- Li4FeAs2 (Immm): hybrid DFT (HSE06) magnetic moment per atom 0.43 μ_B/atom
- rhombohedral cadmium titanate: PBEsol+DMFT maximum long-time d-shell magnetic moment in the paramagnetic phase 0.016 μ_B, maximum instantaneous local moment of a d shell 1.167 μ_B
- BaLaMnO4 (I4mm): optB88-vdW magnetic moment per atom 0.57 μ_B/atom
- IrRh3Al12 (Imm2): BLYP N(E) within ~0.4 eV of E_F 0.210 states/eV per atom